Calculated properties

Na₂S (Fm-3m, cubic), at 4 GPa; DFT-PBEsol; calculated minimum direct band gap: 2.790 eV
MoSeTe (P-6m2, hexagonal), -3% biaxial strain in the (0001) plane; DFT (LDA); calculated minimum direct band gap: 0.790 eV